First-principles data

Task: estimate the PBE0-D3(BJ)//ωB97X-D3(BJ) result for gaseous CoCl2(thf)⁺ (quintet, cation of: dichloro(tetrahydrofuran)cobalt) (remark: the triplet is spin-contaminated, so the true gap may differ much).
Answer: triplet energy relative to the quintet (without ZPE) 0.67 eV